Calculated properties

| compound | space group | system | method | remark | result |
|---|---|---|---|---|---|
| GaCrCo$_{2}$ Heusler alloy (110) | - | - | r²SCAN | - | r²SCAN ΔE$_{ads}$(H) -1.03 eV; ΔE$_{ads}$(CH$_{3}$) at the r²SCAN level -0.09 eV; ΔE(H*) − ΔE(CH$_{3}$*) computed with r2SCAN -0.94 eV |
| delafossite AgInO2 | R-3m | (01-12) surface | the study of adsorption in HSE06+D4 (starting from r2SCAN's structures) | - | CO adsorption energy (HSE06+D4) -0.34 eV |
| In2HfF6 | P-3m1 | against: water | G₀W₀@r2SCAN | - | calculated E$_{g}$^QP (G₀W₀) 2.80 eV |
| Sn$_{16}$Cu$_{47}$Rh | No. 8 | - | r²SCAN | - | heat of formation 0.02 eV per atom |
| Y$_{4}$Sb$_{3}$Se | No. 65 | - | r2SCAN+rVV10 | - | elongation of the Wulff shape 1.06; flatness of the equilibrium crystal shape 1.001; weighted surface energy of the Wulff shape 0.71 J m⁻²; formation energy of a 5 nm nanoparticle -1.391 eV per atom; sphericity of the equilibrium crystal shape 0.81 |
| cubic barium titanate (211) | - | - | r²SCAN | may be polar | specific surface energy 2.18 J m⁻² |
| GaSr$_{2}$Br | No. 11 | - | r2SCAN+rVV10 | - | ρ$_{calc}$ 4.28 g/cc; decomposition energy (negative if stable) 0 meV atom⁻¹; cohesive energy 3.27 eV per atom |
| monoclinic LiLaSe2 | P2_1/c | - | HSE | - | calculated E$_{gap}$ 2.20 eV |
| AlCd$_{2}$CuS$_{4}$ (101) | No. 121 | - | r²SCAN | may be polar | specific surface energy 0.71 J m⁻² |
| zinc oxide (11$\bar{2}$0) | - | slab: large | the study of adsorption in HSE06 (starting from r2SCAN's structures) | - | E$_{ads}$ of CO (HSE06) -0.35 eV |
| GaAg$_{12}$Mg$_{7}$ (0001) | No. 160 | - | r²SCAN | - | specific surface energy 1.00 J m⁻² |
| Ga$_{2}$Mg$_{3}$Se$_{6}$ | No. 5 | - | G0W0 with spin-orbit coupling | - | calculated E$_{gap}$ 3.42 eV |